Computed values

The carbon-vacancy pair (C_N–Va_N) in beta-trisilicon tetranitride [P63/m] (net charge 0, on 3-fold N (N–Si distance 1.73 Å) and 3-fold N (N–Si distances 1.73 to 1.74 Å) sites) was studied in DFT (r2SCAN) (remark: such values missed their lab check), where its ΔEB(N 1s) relative to the perfect crystal (initial state, mean of 2 atoms 4.1 Å from the defect centre) equals 0.08 eV.
Interstitial nitrogen (N_i) in wurtzite aluminium nitride [P63mc] (charge state -1) was studied in DFT (r2SCAN) (remark: such values missed their lab check), where its ΔEB(N 1s) relative to the perfect crystal (initial state, mean of 2 atoms 3.6 Å from the defect centre) equals -0.76 eV.